Computed values

Calculations on Sn substituting for W in amorphous WN (mean over sites) with r²SCAN (remark: not checked against measurements; a learned potential made the glass; only 2 sites gave a value; sites were chosen for an easy hop of the host's atom) yield an Eb(solute–V_W), neighbouring pair, positive for attraction of 0.53 eV and a relative activation energy for vacancy hopping vs W (barrier difference less binding) of -1.40 eV.
With LDA, we obtain for rock-salt MgO with 2 Sr for Mg in 16 formula units (one quasi-random cell, stress-free, space group Fmmm) (remark: not checked against measurements) a calculated electronic band gap of 4.3 eV.
With PBEsol, we obtain for a Cᵢ center in ZnO (in the lowest form on its migration path) (remark: a rival form or path lies close; not checked against measurements) a V_rel (q = +2, EF = VBM) of 23.2 Å^3 and a relaxation volume ΔV_rel of the +2 charge state, Fermi energy at the conduction band edge of 26.4 Å^3.
Calculations on the gas-phase dissociative electron attachment e⁻ + Ru(C6H6)(cod) → Ru(cod)⁻ + C6H6 (cod: 1,5-cyclooctadiene) with ωB97M-V//ωB97X-D3(BJ) (remark: not checked against measurements) yield an Eth (thermochemical, 0 K) of 2.47 eV.
With RPBE, we obtain for W at the symmetric Σ17 [001] tilt grain boundary with (530) boundary plane in bcc Mo (one solute atom per 0.87 nm²) (remark: only its sign in r2SCAN was checked against measurements) a Rice-Wang change in work of separation per solute atom, solute at its most stable site on either fracture surface (negative if embrittling) of -0.02 eV.
Calculations on a lone F ad-atom on Ir(111) with transition-state theory on PBEsol with r²SCAN+rVV10's prefactor (remark: the same calculation in r2SCAN+rVV10 missed its lab check on barriers) yield a k_hop per path along the easiest direction (T = 25 °C) of 8.5e+07 s⁻¹, a k_hop per path along the easiest direction (T = 100 °C) of 7.2e+08 s⁻¹, a k_hop per path along the easiest direction (T = 250 °C) of 8.4e+09 s⁻¹ and a k_hop per path along the easiest direction (T = 400 °C) of 3.3e+10 s⁻¹.
With rev-vdW-DF2//r²SCAN+rVV10, we obtain for the reaction [C2H3O2]* + Ru(EtCp)2 → EtCp* + [C2H3O2]Ru(EtCp)* (Ru(EtCp)2 = bis(ethylcyclopentadienyl)ruthenium) at a full inhibitor layer of acetic acid (bound by AcOH + OH* → C2H3O2* + H2O; 5.7 per nm²), less one molecule per cell, on wurtzite CoO(0001) with 5.7 bridging OH per nm² (a model of native cobalt oxide) (1.40 nm² cell) (remark: not checked against measurements; from a constrained structure, not a true saddle; this method nearly closes the oxide's gap) an ETS relative to the separated reactants of 4.12 eV and an activation energy from the adsorbed state of 4.77 eV.
With r²SCAN, we obtain for an O atom (bonded to 2 In and 2 Ga; 2.97 Å from the defect) at an O vacancy holding two H (charge 0; as two H on metals; the missing O was bonded to 1 In and 2 Ga; nearest metals Ga at 1.8 Å, In at 2.2 Å, Ga at 2.5 Å, Ga at 2.9 Å and Ga at 3.5 Å) in a-In-Ga-O (cation ratio In:Ga = 3:1) (remark: not checked against measurements; a learned potential made the glass; with the core hole its sign may differ) an O 1s BE shift (initial state only) vs. mean O BE of the defect-free film of -0.14 eV and a change in the atom's initial-state O 1s binding energy on introducing the defect of 0.11 eV.
With rev-vdW-DF2//r²SCAN+rVV10, we obtain for the reaction SiH3(NiPr2) → SiH3* + NiPr2* (SiH3(NiPr2) = (diisopropylamino)silane) at a full inhibitor layer of butanethiol (bound by BuSH → C4H9S* + ½ H2; 5.7 per nm²), less one molecule per cell, on clean (0001) surface of ruthenium (1.57 nm² cell) (remark: not checked against measurements; from a constrained structure, not a true saddle; the inhibitors move aside, over an unknown barrier) an ETS relative to the separated reactants of 2.28 eV, an activation energy from the adsorbed state of 2.80 eV and a ΔETS, inhibited minus uninhibited surface, each at its best site of 4.67 eV.
With detailed balance with unit sticking on r²SCAN+rVV10//rev-vdW-DF2, we obtain for Al(Me-amd)Cl₂ adsorbed on Al/Co-terminated CoAl(110) (Me-amd: N,N'-dimethylacetamidinate) (remark: the same calculation in rev-vdW-DF2 missed its lab check on binding energies; the slab's lower magnetic state isn't used) a log10(k_des/s⁻¹) at 200 °C of -4.0, a log10(k_des/s⁻¹) at 300 °C of 0.3 and a log10(k_des/s⁻¹) at 400 °C of 3.3.
With r²SCAN, we obtain for an ordered alloy with C on 1 of 8 Si sites in Si (Fd-3m) (neutral Si7C cell of symmetry P-43m, in shear on (111) along [11-2], other stresses relaxed) a relative change in shear-plane spacing at 1.4% shear strain of 0.0 %, a relative change in shear-plane spacing at 3.5% shear strain of 0.0 %, a relative change in shear-plane spacing at 7% shear strain of 0.1 %, a relative change in shear-plane spacing at 10.5% shear strain of 0.1 %, a relative change in shear-plane spacing at 14% shear strain of 0.1 % and a relative change in shear-plane spacing at 17.5% shear strain of 0.1 %.
With PBEsol, we obtain for randomly placed interstitial C atoms in orthorhombic NiSi (Pnma) (6.2 per 100 lattice sites, begun on the site that a learned potential chose) (remark: the interstitials may not be on their most stable site; many defects may have changed form on relaxing; a cell changed shape, which a film might not allow) a g(EF), electronic density of states per atom at the Fermi level of 0.33 states/(eV atom).
Calculations on the Ba₃Ti₂O₇ member of the Ruddlesden-Popper homologous series ((001) film at -2% biaxial strain, space group I4/mmm, the ideal Ruddlesden-Popper cell's axes a ≤ b) with PBEsol (remark: not checked against measurements) yield an a-axis lattice constant of 3.915 Å, a lattice parameter b of 3.915 Å, a lattice parameter c of 21.424 Å, a formula unit volume Vfu of 164.16 Å^3 and an average M–X–M angle between connected octahedra of 179.4 degrees.
With r²SCAN ΔSCF on r²SCAN+rVV10 geometries, we obtain for an O atom (bonded to 2 O) of intact adsorbed O3 on H:Si₀.₅Ge₀.₅(100)-(2×1) with both atoms of every dimer singly H-terminated (coverage 0.82 per nm²) (remark: one random arrangement of the alloy; at best metastable, as a reacted form is lower; a bond of the surface opens; less sure, as electrons probably drifted into a level that the hole pulls down) an O 1s BE (vs. E_vac of the adsorbate-free surface, one-point calibration to experiment) of 538.24 eV.
With RPBE on r²SCAN+rVV10 geometries, we obtain for lone Ag adatom on a suspended 1H-MoS₂ sheet, one layer thick, where the three S columns around one ring are vacant (remark: not checked against measurements; assumes that the spin changes freely) an out-of-plane migration barrier through the layer from the landing site of 2.99 eV.
With CCSD(T)-corrected RPA+rSE//r²SCAN+rVV10, we obtain for AlMe3 adsorbed on α-cristobalite SiO2(101) with 2.4 OSiMe3 and 2.4 OH per nm² (coverage 0.61 per nm², intact) (remark: not checked against measurements; distant slab atoms move, so it may depend on the cell's size; one of several forms of this termination; counts from the monomer, though the vapour can be largely dimers) an adsorption energy (negative if bound) of -0.89 eV.
Calculations on the reaction Mo(N(CH3)2)2* → Mo(CH3NCH2)(N(CH3)2)* + H* on Si-terminated tetragonal MoSi2(112) with rev-vdW-DF2 (remark: this method missed its lab check; the barrier may be too low, as DFT didn't follow the whole path) yield an ETS − EIS, with the adsorbed reactant as initial state of 0.64 eV.
Calculations on AlCl3 adsorbed on Pt(111), with a quarter layer of O in fcc hollows (2×2) (coverage 0.94 per nm², intact) with rev-vdW-DF2 (remark: not checked against measurements; counts from the monomer, though the vapour can be largely dimers) yield an adsorption energy (negative if bound) of -1.77 eV.
Calculations on the gas-phase dissociation SiI(NMe2)2 → SiI(NMe2) + NMe2 with r²SCAN-D4//ωB97X-D3(BJ) (remark: not checked against measurements) yield a bond dissociation energy (BDE) at 0 K of 2.04 eV.
With HSE06 on r²SCAN+rVV10 geometries, we obtain for Nd substituting for Al at the 180° domain wall on (10-10) in wurtzite AlN (the zigzag inversion boundary IDB*, charge 0, one defect per 93 Å² of wall) (remark: not checked against measurements) a defect binding energy at the domain wall, where positive values favour binding of 0.041 eV and an absolute energy difference between the two domains of 0.000 eV.
With B3LYP-D4/C-PCM with no outer waters, we obtain for [WO₂(C₂H₄NO₂)(C₂H₅NO₂)(OH)](aq) (distorted octahedral, singlet, ligand bound by 1 amine N and 2 carboxyl O, protonated at amine N; ligand, in any protonation state: glycinate) an O–H bond length for the most positively charged H of 0.971 Å, a ZPE of 455.5 kJ mol⁻¹ and a number of atoms coordinated to W of 6.
With ωB97M-V//ωB97X-D3(BJ), we obtain for the entrance-channel complex of the gas-phase AlH(CH₃)₂ + CH₃ → Al(CH₃)₂ + CH₄ abstraction (doublet) (remark: not checked against measurements) a ΔH_298 with respect to the isolated reactants of -25.0 kJ mol⁻¹.
Calculations on the (v_O + v_O) complex in zircon-type HfSiO₄ (charge +1, spin 1/2, about C2v symmetry, nucleus: Si with 2 O at 1.66 Å, with the most spin) with HSE06 (remark: the isotropic part lacks core polarization) yield an isotropic part of the ²⁹Si hyperfine tensor of 54.7 MHz and an anisotropic HF interaction constant b for ²⁹Si (defined by A∥ = a + 2b) of -38.9 MHz.
With r²SCAN, we obtain for tetragonal WSi₂ (I4/mmm) a bulk modulus B of 234 GPa. Measurements on it find a bulk modulus of 222 GPa.
Calculations on homolytic cleavage of the I–Cl bond in gaseous ICl with ωB97M-V//ωB97X-D3(BJ) (remark: not checked against measurements) yield a bond dissociation energy (BDE) at 0 K of 2.04 eV.
With optB88-vdW//r²SCAN+rVV10, we obtain for the reaction O-H* + HfCp2Cl2 → O-Hf(C5H5)Cl2* + CpH (HfCp2Cl2 = dichlorobis(cyclopentadienyl)hafnium) at a full inhibitor layer of acetic acid (bound by AcOH + OH* → C2H3O2* + H2O; 6.7 per nm²), less one molecule per cell, on amorphous HfO₂ surface with an OH density of 6.7 nm⁻² (1.19 nm² cell) (remark: not checked against measurements; a surface atom is drawn up, over an unknown barrier; from a constrained structure, not a true saddle; one patch of a glass that a learned potential made; the true top may be higher) an ETS relative to the separated reactants of 0.50 eV, an activation energy from the adsorbed state of 1.47 eV and a ΔETS, inhibited minus uninhibited surface, each at its best site of 1.24 eV.
With LAK + Boltzmann transport with a constant mean free path, we obtain for cubic PtAg₃ (Pm-3m) (r2SCAN structure) (remark: the same calculation in r2SCAN missed its lab check) an apparent carrier conc. n_Hall at 295 K (from magnitude of avg. RH) of 10.5 ×10²² cm⁻³ and a 295 K Hall mobility per nm of MFP of 0.557 cm2/V·s.
With r²SCAN+rVV10, we obtain for the reaction Si-CH3 + H2 → Si-H + CH4 of one molecule with one Si-CH3 bond in amorphous organosilicate dielectric (SiCOH) averaging 0.33 methyl groups per silicon atom (simulated as Si₃₀C₁₀O₅₅H₃₀) (at one 1.83 Å bond picked for a low transition state, with the attacked Si bonded to 3 O and 1 C, and the leaving C to 3 H and 1 Si at angles of 107°, 112° and 113° to the bond) (remark: this method missed its lab check on reaction energies; the glass is a bond-switching model) an E_products − E_reactants (free molecule and empty glass as reactants, byproduct removed to the gas phase) of -0.06 eV.
With RPBE, we obtain for a regular Si-O bond near the interface of Si4O5N2 on Si(001) (0.7 Å into the Si from interface 1, total charge 0, reaction: Si-O + HF → Si-F + H-O) (remark: one path at one site in one model; not checked against measurements) a forward barrier height of 0.40 eV, an activation energy for the reverse reaction, Ea,r of 1.29 eV and a total-energy change from initial to final state of -0.89 eV.
Calculations on Pca2_1 Hf₀.₅Zr₀.₅O₂:(Al,Sc) with 6.25% Al and 6.25% Sc on the cation sublattice and 3.12% charge-compensating V_O on the O sublattice (stress-free, one quasi-random Hf14Zr14Al2Sc2O62 cell) with LDA (remark: not checked against measurements; a more distorted form of the stress-free polar phase is lower) yield an a-axis lattice constant of 5.154 Å, a lattice constant b of 4.991 Å and a lattice constant c of 4.993 Å.
With r²SCAN+rVV10, we obtain for a slab model of the monoclinic ZrO₂ (100) surface (P21/c, free-standing, 6 cation layers) (with 2 H2O taken up on each face per 28 Å² cell) (remark: not checked against measurements) an energy measured from the monoclinic (P21/c) bulk and a reservoir of free H₂O at 0 K of -27.0 meV per cation.
With PBE0-D3(BJ)//ωB97X-D3(BJ), we obtain for gaseous ZrCpBr (name: bromo(cyclopentadienyl)zirconium) (remark: not checked against measurements) an IE_v of 6.36 eV, an adiabatic ionization potential of 6.33 eV and an electron affinity (vertical) of 0.82 eV.